We ran RPBE//r2SCAN+rVV10 on the etch reaction ZrF4(s) + HCOOH(g) → ZrF3(HCOO)(g) + HF(g) of solid ZrF₄ in C2/c (remark: only r2SCAN+rVV10 has a lab check's verdict) and found that its energy of the overall reaction per atom removed is 0.81 eV.

When interstitial H near the interface of amorphous HfO2 on monolayer MoS2 (5.9 Å into the amorphous HfO2 from interface 2, bonded to 1 O at charge +1, bonded to 2 Hf at charge -1) is calculated with HISS (remark: one site in one model; shallow levels aren't counted), the charge state of lowest formation energy for EF from Ev to Ec of monolayer MoS₂ is 1 e.

When TiHNF* dissociation to TiNF* + H* on the TiN(100) surface exposing both N and Ti is calculated with harmonic transition-state theory on rev-vdW-DF2 (remark: this method missed its lab check on barriers), the log10(kf/s⁻¹) at 200 °C is -3.8, the log10(kf/s⁻¹) at 300 °C is -0.8, the log10(kf/s⁻¹) at 400 °C is 1.3 and the log10 of the backward rate constant in site⁻¹ s⁻¹ at 300 °C and unit coverages is 9.2.

We ran binary-encounter-Bethe (BEB) theory on Hartree-Fock orbitals with an ωB97M-V threshold on gaseous La(SMe)3 (name: tris(methanethiolato)lanthanum) (remark: not checked against measurements; Hartree-Fock's electronic state may differ from DFT's) and found that its total EI cross section (70 eV) is 25.3 Å², its total EI cross section (100 eV) is 23.9 Å², its total EI cross section (200 eV) is 18.1 Å², its total EI cross section (500 eV) is 10.3 Å² and its total EI cross section (1000 eV) is 6.13 Å².

We ran r2SCAN+rVV10 on an orthorhombic (Pca2_1) Hf₀.₅Zr₀.₅O₂(001) ferroelectric capacitor with Mo(110) electrodes at zero bias (8 cation planes thick, ordered alloy, bcc Mo strained to fit the film, abrupt single-domain model, polarization counted from cubic fluorite, polarized from bottom to top, with one O vacancy between cation planes 4 and 5 from the bottom, on a site that is threefold in the bulk, one per 79 Å², neutral cell) (remark: not checked against measurements) and found that its nearest Zr-to-vacancy distance (relaxed) is 2.02 angstrom, its nearest O-to-vacancy distance (relaxed) is 2.44 angstrom and its nearest Hf-to-vacancy distance (relaxed) is 2.15 angstrom.

When polar orthorhombic (Pca21) ZrO₂ with Al on 6.25% of the cation sites and compensating vacancies on 1.56% of the O sites ((111) layer strained biaxially by 0%, random alloy modelled by a single Zr₃₀Al₂O₆₃ SQS, no domain walls, long axis as 1 and polarization direction as 3, fluorite taken as the nonpolar reference) is calculated with DFT (PBEsol) (remark: not checked against measurements), the piezoelectric coefficient e31 is -1.29 C/m2, the piezoelectric coefficient e32 is -2.13 C/m2, the piezoelectric coefficient e15 is -0.24 C/m2 and the piezoelectric coefficient e24 is 1.07 C/m2.

We ran DFT (r2SCAN) on Os at the Al position in corundum (Al₂O₃) (spin state with total moment 1 μB for defect charge -2 and 0 μB for defect charge -3) (remark: one charge is never the lowest (negative U)) and found that its ΔQ (-2/-3) is 6.89 amu^½ Å and its peak atomic displacement for the -2/-3 charge-state pair is 0.76 angstrom.

When scandium-doped, cation-deficient ZnO, hexagonal BN-like polymorph with planarity enforced, 4.17% dopant and 2.08% compensating vacancies on cation sites (zero pressure, one Zn₄₅Sc₂O₄₈ SQS) is calculated with r2SCAN+rVV10, the effective coordination number of Zn is 4.4, the average bond length of Zn is 2.023 angstrom, the effective coordination number of Sc is 4.7, the average bond length of Sc is 2.036 angstrom, the effective coordination number of O is 4.3 and the average bond length of O is 2.024 angstrom.